{"compound": "distorted, bare (100) slab of cubic TaN", "system": "surface Ta atom (bonded to 5 N and H, and to C of the adsorbate; 0.7 Å below the adsorbate-free surface's top heavy atom) beside intact adsorbed Pt(MeCp)Me3, coverage 0.65 × 10¹⁴ cm⁻²", "method": "r2SCAN+rVV10", "remark": "the thin slab distorts; the surface is metastable, as it has a lower form; partly dissociated, with a bond stretched by over 18%", "shortest Ta-N bond distance [angstrom]": 2.16, "d_max(Ta–N) [angstrom]": 2.28, "internuclear distance of the tantalum-hydrogen bond [angstrom]": 2.26, "Ta–C bond length to the adsorbate [angstrom]": 2.77}
{"compound": "amorphous multicomponent oxide with In, Ga and Zn cations in a mole ratio of 2:1:3", "system": "In atom (bonded to 6 O; 3.91 Å from the defect) at an O vacancy (charge +2; the missing O was bonded to 2 In and 2 Zn; nearest metals In at 2.4 Å, In at 2.4 Å, Zn at 2.6 Å, Zn at 3.4 Å and Zn at 3.5 Å)", "method": "DFT (r2SCAN)", "remark": "such values missed their lab check, which had only other elements; a learned potential made the glass", "C_Q(¹¹⁵In) [MHz]": 163, "EFG asymmetry parameter η": 0.56}
{"compound": "Ge(001) with an overlayer of HfO2", "system": "O atom (bonded to 2 Hf at 1.94 to 1.98 Å with an angle of 165°; 3.3 Å from the defect's centre; 2.3 Å into the amorphous HfO2 from the interface) at a Ge dangling bond (backed by two Ge and one O) with added F (charge 0; 0.2 Å into the amorphous HfO2 from the interface) in a stack", "method": "PBEsol ΔSCF on HSE06 geometries", "remark": "atoms' shifts narrowly missed their lab check; one small model of the interface", "XPS binding-energy shift of O 1s from the same atom's defect-free value [eV]": -0.20, "O 1s ΔBE, initial-state part (with defect minus without, same atom) [eV]": -0.30, "final-state contribution to the O 1s core-level shift relative to the same atom without the defect [eV]": 0.10}
{"compound": "the reaction Ni(CH2CHCH2)(Cp)* → Ni(CH2CHCH2)* + (Cp)* on Si-terminated NiSi2(111) precovered with 5.2 CH3 per nm²", "system": "1.15 nm² cell", "method": "rev-vdW-DF2", "remark": "this method missed its lab check on clean surfaces' barriers; DFT didn't follow the whole path", "energy barrier for the surface reaction from the adsorbed initial state [eV]": 0.73, "saddle-point energy with respect to the gaseous reactant [eV]": 0.01}